Formula & Symmetry & Method & m_e* [m_0] \\
\hline
monoclinic Ca3 Ce2 P6 Ti1 & C2/m & DFT (r2SCAN) & 0.72 \\
orthorhombic Cr1 F7 Mg1 Na2 & Imma & r2SCAN+U & 11.00 \\
Cs2LiCaCl5 & Cmc21 & r2SCAN+rVV10 & 0.99 \\
Na5SbO5 & C2/c & DFT (r2SCAN) & 0.44 \\
triclinic C₂₀H₄₀N₄P₂ & P1̄ & r2SCAN+rVV10 & 4.70 \\
monoclinic C1 Cl1 Sr1 & C2/m & DFT (r2SCAN) & 0.96 \\
monoclinic S4 Te1 Zr1 & C2/m & r2SCAN+rVV10 & 0.46 \\
Rb3AcPu2Te6 & C2/m & r2SCAN+rVV10 & 12.00 \\
Sr2GeO4 & Pnma & DFT (r2SCAN) & 0.42 \\
trigonal Ca1 O6 Pt1 Te1 & P312 & DFT (r2SCAN) & 2.90 \\
Gd3AlCrS7 & P1 & DFT (r2SCAN) & 8.80 \\
RuMo2Se4 & P-1 & DFT (r2SCAN) & 0.74 \\